Computed values

[RPBE ΔSCF on r²SCAN+rVV10 geometries] bare Ir(111), surface Ir atom (bonded to 9 Ir, and to Cl and W of the adsorbate; 0.1 Å above the adsorbate-free surface's top heavy atom) beside reacted WOCl4 (split into Cl3OW (on Ir) and Cl (on Ir)), coverage 0.98 per nm² (remark: its lab check passed, but had no case like this; other products may be lower): Ir 4f7/2 core-level binding energy (CLBE, Fermi-level reference, aligned to one measured peak) = 60.52 eV, ΔE_B(Ir 4f7/2) relative to the substrate line = -0.29 eV